{"formula": "rhombohedral magnesium zinc selenide MgZnSe2", "sg": "R3m, #160", "case": "at a pressure of 6 GPa", "xc": "PBEsol", "volume change [%]": -8.549}
{"formula": "trigonal Sn3SSe2", "sg": "P-3m1, #164", "case": "at a pressure of 3 GPa", "xc": "PBEsol", "volume change [%]": -4.617}
{"formula": "trigonal Ga2PAs", "sg": "P3m1, #156", "case": "at a pressure of 4.5 GPa", "xc": "PBEsol", "volume change [%]": -5.087}
{"formula": "paraelectric lithium niobate", "case": "at a pressure of 6 GPa", "xc": "PBEsol", "volume change [%]": -3.540}
{"formula": "tetragonal Y2Se2Te", "sg": "I-4m2, #119", "case": "at a pressure of 4 GPa", "xc": "PBEsol", "volume change [%]": -6.760}
{"formula": "tetragonal barium tin telluride Ba3Sn2Te7", "sg": "I4/mmm, #139", "case": "at a pressure of 2 GPa", "xc": "PBEsol", "volume change [%]": -5.334}
{"formula": "tetragonal barium indium niobate", "sg": "P4/mmm, #123", "case": "at a pressure of 12 GPa", "xc": "PBE", "volume change [%]": -7.446}
{"formula": "trigonal HfSnSSe3", "sg": "P3m1, #156", "case": "at a pressure of 3 GPa", "xc": "PBE+D3(BJ)", "volume change [%]": -6.846}
{"formula": "rhombohedral lutetium yttrium aluminum oxide LuYAl2O6", "sg": "R32, #155", "case": "at a pressure of 1.5 GPa", "xc": "r²SCAN", "volume change [%]": -0.688}
{"formula": "tetragonal Rb2FBr", "sg": "P4/mbm, #127", "case": "at a pressure of 4 GPa", "xc": "PBE", "volume change [%]": -17.60}
{"formula": "hexagonal B2NP", "sg": "P-6m2, #187", "case": "at a pressure of 4.5 GPa", "xc": "r2SCAN+rVV10", "volume change [%]": -10.29}
{"formula": "t-hafnium oxide", "case": "at a pressure of 10 GPa", "xc": "PBE", "volume change [%]": -4.854}
{"formula": "WC-type niobium nitride", "case": "at a pressure of 5 GPa", "xc": "PBE", "volume change [%]": -1.531}
{"formula": "tetragonal strontium aluminum zirconium oxide SrAl2ZrO6", "sg": "I-42m, #121", "case": "at a pressure of 2.5 GPa", "xc": "PBEsol", "volume change [%]": -1.238}
{"formula": "Ni2InBi", "sg": "P4mm", "case": "at 4 GPa", "xc": "PBEsol", "volume change [%]": -3.478}
{"formula": "trigonal hafnium tungsten molybdenum nitride HfW2Mo3N6", "sg": "P-3m1, #164", "case": "at a pressure of 8 GPa", "xc": "PBEsol", "volume change [%]": -2.075}
{"formula": "tetragonal cesium rubidium tin chloride CsRbSn2Cl6", "sg": "P4/mmm, #123", "case": "at a pressure of 1 GPa", "xc": "PBEsol", "volume change [%]": -3.541}
{"formula": "211 MAX phase Nb2AlC", "case": "at a pressure of 12 GPa", "xc": "PBE", "volume change [%]": -5.827}
{"formula": "Cu2TlTe2", "sg": "I4/mmm", "case": "at 3 GPa", "xc": "PBE", "volume change [%]": -7.463}
{"formula": "BiSbSeTe2", "sg": "R3m", "case": "at 6 GPa", "xc": "PBE+D3(BJ)", "volume change [%]": -10.05}
{"formula": "rhombohedral rhenium iridium copper nitride ReIrCu2N6", "sg": "R-3, #148", "case": "at a pressure of 8 GPa", "xc": "PBEsol", "volume change [%]": -2.929}
{"formula": "rhombohedral Ag-Cu-Al compound AgCu2Al", "sg": "R3m, #160", "case": "at a pressure of 4.5 GPa", "xc": "r²SCAN", "volume change [%]": -3.059}
{"formula": "trigonal TaSi2CGe2", "sg": "P3m1, #156", "case": "at a pressure of 12 GPa", "xc": "PBEsol", "remark": "doubtful: the cells may differ in a second way, such as a distortion that only some of them made, so their differences needn't come from the stated change", "volume change [%]": -8.025}
{"formula": "trigonal MnNiAsBr", "sg": "P3m1, #156", "case": "at a pressure of 16 GPa", "xc": "PBEsol", "volume change [%]": -16.04}